We ran B2GP-PLYP-D3(BJ)//ωB97X-D3(BJ) on the gas-phase dissociative ionization e⁻ + Ti(O)H → TiO + H⁺ + 2 e⁻ (remark: not checked against measurements) and found that its thermochemical threshold at 0 K is 16.00 eV.
We ran B2GP-PLYP-D3(BJ)//ωB97X-D3(BJ) on the gas-phase dissociative electron attachment e⁻ + SnCl3(NHtBu) → SnCl2(NHtBu)⁻ + Cl (remark: not checked against measurements) and found that its thermochemical threshold at 0 K is 0.17 eV.
We ran B2GP-PLYP-D3(BJ)//ωB97X-D3(BJ) on the gas-phase electron-impact dissociative ionization MnI(CO)4 + e⁻ → I⁺ + Mn(CO)4 + 2e⁻ (remark: not checked against measurements; includes a large, rough spin-orbit shift; a ground state's spin is unsure; spin-contaminated) and found that its thermochemical threshold at 0 K is 13.29 eV.
When the gas-phase dissociative ionization e⁻ + ZrMeF3 → ZrMeF2 + F⁺ + 2 e⁻ is calculated with CCSD(T)//ωB97X-D3(BJ) (remark: not checked against measurements), the thermochemical threshold at 0 K is 24.22 eV.
When the gas-phase dissociative ionization e⁻ + CF3CH=CF2 → CF3CHCF⁺ (rearranged) + F + 2 e⁻ (parent molecule: 1,1,3,3,3-pentafluoropropene) is calculated with PBE0-D3(BJ)//ωB97X-D3(BJ), the thermochemical threshold at 0 K is 12.26 eV.
We ran r2SCAN-D4//ωB97X-D3(BJ) on the gas-phase dissociative ionization e⁻ + W(iPr)F5 → WF5 + iPr⁺ + 2 e⁻ (remark: not checked against measurements) and found that its thermochemical threshold at 0 K is 9.40 eV.
We ran PBE0-D3(BJ)//ωB97X-D3(BJ) on the electron-induced dipolar dissociation of gaseous BF<sub>2</sub>I into F⁻ and BFI⁺ (remark: not checked against measurements) and found that its thermochemical threshold at 0 K is 11.22 eV.
We ran PBE0-D3(BJ)//ωB97X-D3(BJ) on the gas-phase DI channel e⁻ + NbOF → 2e⁻ + NbF⁺ + O (remark: not checked against measurements) and found that its thermochemical threshold at 0 K is 14.64 eV.